Q: What does PBEsol give for a single Pt atom adsorbed on Au(100) (remark: the same calculation in r2SCAN+rVV10 missed its lab check on metal adatoms)?
A: The adsorption energy from the free atom (negative if bound) is -5.169 eV.

Q: What does r²SCAN+rVV10 give for one adsorbed Nb atom on the bare (110) surface of InP (remark: this method missed its lab check on metal adatoms; the adatom is only metastable, as it can enter the surface; the adatom is metastable, as it's lower once it enters or rearranges the surface; it lies within the top layers, so is no ordinary adatom)?
A: The adsorption energy from the free atom (negative if bound) is -3.732 eV.

Q: What does rev-vdW-DF2 give for a single Sn atom adsorbed on monolayer 1T-SnS2 (remark: the same calculation in r2SCAN+rVV10 missed its lab check on metal adatoms)?
A: The adsorption energy from the free atom (negative if bound) is -2.866 eV.

Task: estimate the PBEsol result for a single Cu atom adsorbed on a pseudomorphic Ag bilayer on Pt(111) (remark: the same calculation in r2SCAN+rVV10 missed its lab check on metal adatoms; the added element's arrangement is assumed).
Answer: adsorption energy from the free atom (negative if bound) -2.804 eV

Task: estimate the r²SCAN+rVV10 result for Ta/Cu(111) (single adatom, 3% biaxial tensile strain) (remark: this method missed its lab check on metal adatoms).
Answer: adsorption energy from the free atom (negative if bound) -4.112 eV

Task: estimate the r²SCAN+rVV10 result for a single Os atom adsorbed on Ru(10-10) (remark: this method missed its lab check on metal adatoms; functionals disagree on its spin; the slab's magnetism may be an artefact).
Answer: adsorption energy from the free atom (negative if bound) -6.807 eV

Q: What does r²SCAN+rVV10 give for an isolated Ir atom on the clean (10-10) surface of wurtzite-phase ZnO (remark: this method missed its lab check on metal adatoms; the adatom is metastable, as it's lower once it enters or rearranges the surface)?
A: The adsorption energy from the free atom (negative if bound) is -2.972 eV.

Q: What does r²SCAN+rVV10 give for a single Sb atom adsorbed on Mg(0001) (remark: not checked against measurements)?
A: The adsorption energy from the free atom (negative if bound) is -3.093 eV.

Task: estimate the PBEsol result for a single Ta atom adsorbed on W(211) (remark: the same calculation in r2SCAN+rVV10 missed its lab check on metal adatoms).
Answer: adsorption energy from the free atom (negative if bound) -8.689 eV

Q: What does PBEsol give for a single Cu adatom on monolayer 1T-ZrS2 (remark: the same calculation in r2SCAN+rVV10 missed its lab check on metal adatoms)?
A: The adsorption energy from the free atom (negative if bound) is -3.609 eV.

Q: What does r²SCAN+rVV10 give for a single Cu adatom on monolayer WS2 (remark: this method missed its lab check on metal adatoms)?
A: The adsorption energy from the free atom (negative if bound) is -1.448 eV.

Q: What does r²SCAN+rVV10 give for a single C adatom on Al(110) (remark: not checked against measurements)?
A: The adsorption energy from the free atom (negative if bound) is -6.718 eV.

Task: estimate the r²SCAN+rVV10 result for a single Ta atom adsorbed on Ni(100) (remark: this method missed its lab check on metal adatoms).
Answer: adsorption energy from the free atom (negative if bound) -7.228 eV

Q: What does r²SCAN+rVV10 give for a single Fe atom adsorbed on Re(0001) (remark: this method missed its lab check on metal adatoms)?
A: The adsorption energy from the free atom (negative if bound) is -4.241 eV.

Task: estimate the RPBE result for a single Al atom adsorbed on Ir(110) (remark: the same calculation in r2SCAN+rVV10 missed its lab check on metal adatoms).
Answer: adsorption energy from the free atom (negative if bound) -4.877 eV

Task: estimate the HSE06+D3(BJ)//r²SCAN+rVV10 result for Rh₁ on the siloxane-bridged α-quartz SiO2(0001) surface (remark: the same calculation in r2SCAN+rVV10 missed its lab check on metal adatoms; the adatom is metastable, as it's lower once it enters or rearranges the surface; functionals disagree on its spin).
Answer: adsorption energy from the free atom (negative if bound) -0.394 eV

Task: estimate the RPBE result for a single Rh atom adsorbed on Ag(100) (remark: the same calculation in r2SCAN+rVV10 missed its lab check on metal adatoms).
Answer: adsorption energy from the free atom (negative if bound) -2.769 eV

Task: estimate the PBEsol result for a single V atom adsorbed on Mo(110) (remark: the same calculation in r2SCAN+rVV10 missed its lab check on metal adatoms; functionals disagree on its spin).
Answer: adsorption energy from the free atom (negative if bound) -5.085 eV

Q: What does PBEsol give for a single Ru adatom on bare rutile TiO2(110) (remark: the same calculation in r2SCAN+rVV10 missed its lab check on metal adatoms; the adatom is metastable, as it's lower once it enters or rearranges the surface; depends on the slab's thickness)?
A: The adsorption energy from the free atom (negative if bound) is -3.524 eV.

Q: What does HSE06+D3(BJ)//r²SCAN+rVV10 give for a single Au atom adsorbed on monolayer 1T-PtS2 (remark: the same calculation in r2SCAN+rVV10 missed its lab check on metal adatoms)?
A: The adsorption energy from the free atom (negative if bound) is -1.194 eV.

Q: What does rev-vdW-DF2 give for a single Pd adatom on monolayer MoSe2 (remark: the same calculation in r2SCAN+rVV10 missed its lab check on metal adatoms)?
A: The adsorption energy from the free atom (negative if bound) is -2.169 eV.

Q: What does RPBE give for a single Au atom adsorbed on Rh(100) (remark: the same calculation in r2SCAN+rVV10 missed its lab check on metal adatoms)?
A: The adsorption energy from the free atom (negative if bound) is -2.812 eV.

Task: estimate the PBEsol result for a single Na adatom on monolayer WSe2 (remark: the same calculation in r2SCAN+rVV10 missed its lab check on metal adatoms).
Answer: adsorption energy from the free atom (negative if bound) -0.692 eV

Task: estimate the PBEsol result for a single Rh atom adsorbed on Nb(110) (remark: the same calculation in r2SCAN+rVV10 missed its lab check on metal adatoms).
Answer: adsorption energy from the free atom (negative if bound) -6.878 eV

Q: What does r²SCAN+rVV10 give for a single Ni adatom on monolayer h-BN under 1.5% of biaxial tension (remark: this method missed its lab check on metal adatoms)?
A: The adsorption energy from the free atom (negative if bound) is -0.763 eV.

Task: estimate the RPBE result for one adsorbed Ni atom on the bare (110) surface of RuO2 (remark: the same calculation in r2SCAN+rVV10 missed its lab check on metal adatoms; the slab's magnetism may be an artefact).
Answer: adsorption energy from the free atom (negative if bound) -2.631 eV

Q: What does rev-vdW-DF2 give for a single Ga atom adsorbed on monolayer 1T-PtSe2 (remark: the same calculation in r2SCAN+rVV10 missed its lab check on metal adatoms)?
A: The adsorption energy from the free atom (negative if bound) is -1.865 eV.

Q: What does rev-vdW-DF2 give for a single Ru atom adsorbed on monolayer 1T-HfSe2 (remark: the same calculation in r2SCAN+rVV10 missed its lab check on metal adatoms)?
A: The adsorption energy from the free atom (negative if bound) is -4.765 eV.

Q: What does r²SCAN+rVV10 give for a single P adatom on Ti(0001) (remark: not checked against measurements)?
A: The adsorption energy from the free atom (negative if bound) is -5.687 eV.

Q: What does rev-vdW-DF2 give for a single H adatom on bare CoSi2(111), ending in a Si-Co-Si trilayer (remark: not checked against measurements)?
A: The adsorption energy from the free atom (negative if bound) is -2.891 eV.

Task: estimate the RPBE result for a single Zn adatom on TiN(111) with 1 ML of O occupying the sites of the next N layer (remark: the same calculation in r2SCAN+rVV10 missed its lab check on metal adatoms; an idealized termination).
Answer: adsorption energy from the free atom (negative if bound) -0.014 eV

Q: What does rev-vdW-DF2 give for a single chlorine adatom on the clean (100) surface of silicon with a p(2×2) buckled-dimer reconstruction (remark: not checked against measurements)?
A: The adsorption energy from the free atom (negative if bound) is -3.855 eV.